When orthorhombic chlorine trifluoride (ClF3) (space group Pnma, No. 62) is calculated with r2SCAN+rVV10, the nearest-neighbour Cl–F distance is 1.61 Å.
We ran r²SCAN on hexagonal Co12V2P7 (space group P-6, No. 174) and found that its nearest-neighbour Co–P distance is 2.11 Å and its nearest-neighbour V–P distance is 2.66 Å.
When monoclinic Pt3PdFe6 (space group P21/m, No. 11) is calculated with r²SCAN, the nearest-neighbour Fe–Fe distance is 2.45 Å, the nearest-neighbour Fe–Pt distance is 2.54 Å and the nearest-neighbour Fe–Pd distance is 2.64 Å.
When orthorhombic Ga7Co5Sc (space group Imm2, No. 44) is calculated with r²SCAN, the nearest-neighbour Co–Co distance is 2.39 Å, the nearest-neighbour Co–Ga distance is 2.42 Å and the nearest-neighbour Sc–Ga distance is 2.79 Å.
When rhombohedral InPb2TlBr6 (space group R3, No. 146) is calculated with r2SCAN+rVV10, the nearest-neighbour Pb–Br distance is 2.96 Å, the nearest-neighbour In–Br distance is 3.28 Å and the nearest-neighbour Tl–Br distance is 3.31 Å.
We ran r2SCAN+rVV10 on rhombohedral ScY3Se6 (space group R-3, No. 148) and found that its nearest-neighbour Sc–Se distance is 2.66 Å and its nearest-neighbour Y–Se distance is 2.80 Å.
When triclinic CsCa(N3)3·H2O (space group P-1, No. 2) is calculated with r²SCAN, the nearest-neighbour O–H distance is 0.98 Å, the nearest-neighbour N–N distance is 1.16 Å, the nearest-neighbour Ca–O distance is 2.38 Å and the nearest-neighbour Cs–N distance is 3.22 Å.
When SrY2In2 (space group P4/mbm) is calculated with r²SCAN, the nearest-neighbour Y–In distance is 3.17 Å and the nearest-neighbour Sr–Sr distance is 3.48 Å.
We ran r²SCAN on monoclinic In3Pd2Mg4 (space group C2/m, No. 12) and found that its nearest-neighbour Mg–Pd distance is 2.70 Å and its nearest-neighbour Pd–In distance is 2.80 Å.
When triclinic MoCa2N3 (space group P-1, No. 2) is calculated with r²SCAN, the nearest-neighbour Mo–N distance is 1.80 Å and the nearest-neighbour Ca–N distance is 2.35 Å.
We ran r2SCAN+rVV10 on orthorhombic Sn2InBiSe5 (space group Cmc21, No. 36) and found that its nearest-neighbour In–Se distance is 2.54 Å, its nearest-neighbour Sn–Se distance is 2.82 Å and its nearest-neighbour Bi–Se distance is 2.84 Å.
When monoclinic BiTeO3I (space group P21/c, No. 14) is calculated with r2SCAN+rVV10, the nearest-neighbour Te–O distance is 1.88 Å, the nearest-neighbour Bi–O distance is 2.28 Å and the nearest-neighbour Bi–I distance is 3.12 Å.
We ran r2SCAN+rVV10 on rhombohedral Sm3CeCs4S8 (space group R-3m, No. 166) and found that its nearest-neighbour Sm–S distance is 2.83 Å, its nearest-neighbour Ce–S distance is 2.87 Å and its nearest-neighbour Cs–S distance is 3.46 Å.
When orthorhombic Mg2RbCl5 (space group Cmcm, No. 63) is calculated with r2SCAN+rVV10, the nearest-neighbour Mg–Cl distance is 2.43 Å and the nearest-neighbour Rb–Cl distance is 3.16 Å.
We ran r2SCAN+rVV10 on PdC10N2H10Cl4 (space group C2/m) and found that its nearest-neighbour N–H distance is 1.03 Å, its nearest-neighbour H–C distance is 1.08 Å, its nearest-neighbour C–C distance is 1.38 Å and its nearest-neighbour Pd–Cl distance is 2.31 Å.
We ran r2SCAN+rVV10 on monoclinic C9H6BrNO2 (space group P21/c, No. 14) and found that its nearest-neighbour H–O distance is 1.01 Å, its nearest-neighbour H–N distance is 1.02 Å, its nearest-neighbour C–H distance is 1.08 Å, its nearest-neighbour C–O distance is 1.25 Å, its nearest-neighbour C–N distance is 1.35 Å and its nearest-neighbour C–C distance is 1.38 Å.
When cubic GaZnPdNi (space group F-43m, No. 216) is calculated with r²SCAN, the nearest-neighbour Ni–Ga distance is 2.57 Å, the nearest-neighbour Ni–Zn distance is 2.57 Å and the nearest-neighbour Pd–Zn distance is 2.57 Å.
We ran r²SCAN on rhombohedral RhScF6 (space group R-3, No. 148) and found that its nearest-neighbour Rh–F distance is 1.97 Å and its nearest-neighbour Sc–F distance is 2.02 Å.
We ran r²SCAN on Sc12Co5Sb (space group Immm) and found that its nearest-neighbour Co–Co distance is 2.14 Å, its nearest-neighbour Sc–Co distance is 2.48 Å and its nearest-neighbour Sc–Sb distance is 3.12 Å.
When tetragonal calcium zirconate (CaZrO3) (space group P4mm, No. 99) is calculated with r²SCAN, the nearest-neighbour Zr–O distance is 1.96 Å and the nearest-neighbour Ca–O distance is 2.41 Å.
We ran r²SCAN on hexagonal Al6Pt4La (space group P-6m2, No. 187) and found that its nearest-neighbour Pt–Al distance is 2.53 Å and its nearest-neighbour La–Pt distance is 3.26 Å.
We ran r²SCAN on orthorhombic In3Y2 (space group Cmce, No. 64) and found that its nearest-neighbour In–In distance is 2.86 Å and its nearest-neighbour Y–In distance is 3.15 Å.
When orthorhombic Fe5CrTi6 (space group Immm, No. 71) is calculated with r²SCAN, the nearest-neighbour Ti–Fe distance is 2.57 Å and the nearest-neighbour Ti–Cr distance is 2.63 Å.
We ran r2SCAN+rVV10 on TlPuGeS4 (space group P-1) and found that its nearest-neighbour Ge–S distance is 2.18 Å, its nearest-neighbour Pu–S distance is 2.82 Å and its nearest-neighbour Tl–S distance is 3.14 Å.